DFT results

intermetallic HfPdAgZn (F-43m, No. 216) by DFT-r2SCAN => L* 67, a* 16, b* value -2, CIE 1976 a,b chroma 16
ZrNbB4 (zirconium niobium boride) (P6/mmm, No. 191) by DFT-r2SCAN => L* 77, a* 5, b* value 8, CIE 1976 a,b chroma 9
Ag2AuSb (silver gold antimonide) (P4/mmm, No. 123) by DFT-r2SCAN => L* 85, a* 0.00, b* value 4, CIE 1976 a,b chroma 4
Sr4AgAu (P4/mmm) by DFT-r2SCAN => L* 88, a* -4, b* value 6, CIE 1976 a,b chroma 7
Ta2PtAl (P4mm) by DFT-r2SCAN => L* 82, a* -2, b* value 7, CIE 1976 a,b chroma 7
intermetallic CaZr2Pt2 (I4/mmm, No. 139) by DFT-r2SCAN => L* 71, a* -4, b* value 0.00, CIE 1976 a,b chroma 4
Ca4PtAgAu2 (R-3m) by DFT-r2SCAN => L* 82, a* -5, b* value 13, CIE 1976 a,b chroma 14
CaCuAl2 (Cmcm) by DFT-r2SCAN => L* 79, a* -1, b* value -1, CIE 1976 a,b chroma 2
antimony arsenide (R-3m, No. 166) by r2SCAN+rVV10 => L* 82, a* 2, b* value -5, CIE 1976 a,b chroma 5
Ca2Rh4Sn3Ge (calcium rhodium tin germanide) (P-4m2, No. 115) by DFT-r2SCAN => L* 79, a* 2, b* value 7, CIE 1976 a,b chroma 8
AuBi2Se (gold bismuth selenide) (R-3m, No. 166) by r2SCAN+rVV10 => L* 90, a* -3, b* value -1, CIE 1976 a,b chroma 4
intermetallic ZrIrPdAl (F-43m, No. 216) by DFT-r2SCAN => L* 68, a* 1, b* value 4, CIE 1976 a,b chroma 5
intermetallic CrMnIrAl (F-43m, No. 216) by DFT-r2SCAN => L* 76, a* -1, b* value 11, CIE 1976 a,b chroma 11
BaLaAuSi3 (barium lanthanum gold silicide) (Fmmm, No. 69) by DFT-r2SCAN => L* 74, a* -2, b* value 4, CIE 1976 a,b chroma 4
intermetallic BaMgAgBi2 (I-4m2, No. 119) by r2SCAN+rVV10 => L* 71, a* -1, b* value -6, CIE 1976 a,b chroma 6
intermetallic Mg3Rh3In (R-3m, No. 166) by DFT-r2SCAN => L* 81, a* -2, b* value 3, CIE 1976 a,b chroma 4